| formula | symmetry | theory | abs. cross section per particle volume (small sphere in water, 400–700 nm) [μm²/μm³] | abs. cross section per particle volume (small sphere in water, 700–1350 nm) [μm²/μm³] |
|---|---|---|---|---|
| Sc3Ag2Zn | P-3m1 | r2SCAN | 24 | 11 |
| orthorhombic Rh6Sc5Sn | Immm | r2SCAN | 18 | 5.9 |
| rhombohedral In2Sr2Zn15 | R-3m | r2SCAN | 7.9 | 2.7 |
| monoclinic Bi4Ca3Zn2 | C2/m | r2SCAN+rVV10 | 7.9 | 3.5 |
| rhombohedral Al8Ca3Sc | R3m | r2SCAN | 15 | 6.3 |
| monoclinic Li2O13V6 | C2/m | r2SCAN+U | 6.2 | 5.4 |
| monoclinic S3SeSi2Y6 | C2/m | r2SCAN | 18 | 13 |
| hexagonal GaN3Ti4 | P6_3/mmc | r2SCAN | 20 | 3.7 |
| VW | P21/m | r2SCAN | 11 | 4.5 |
| A15 GaNb3 | - | r2SCAN | 11 | 4.7 |
| monoclinic IrLa4Sn | C2/c | r2SCAN | 16 | 5.3 |
| Sc3PtO | Cmcm | r2SCAN | 25 | 6.3 |
| tetragonal Al4Mg5Pd4 | I4/m | r2SCAN | 15 | 2.8 |
| tetragonal InMg4Sn5 | P4/mmm | r2SCAN | 8.3 | 1.6 |
| tetragonal Ge4La2NiZn3 | P-4m2 | r2SCAN | 16 | 4.2 |
| orthorhombic Cu3Si | Pmmn | r2SCAN | 17 | 5.4 |
| Mg3PdZn2 | Cmmm | r2SCAN | 11 | 2.1 |
| Y6Sb2Te3S | C2/m | r2SCAN+rVV10 | 15 | 15 |
| LaPd6Al | P4/mmm | r2SCAN | 13 | 3.8 |
| tetragonal Ba2Ga7Zn | P-4m2 | r2SCAN | 11 | 5.6 |
| tetragonal AuCuTi2 | P4mm | r2SCAN | 13 | 4.0 |
| Sr2NiCu3Si2 | P3m1 | r2SCAN | 30 | 5.7 |
| tetragonal Cu2PrSn2 | P4/nmm | r2SCAN | 15 | 6.7 |
| Ba2Au7Sb | P-4m2 | r2SCAN | 24 | 6.2 |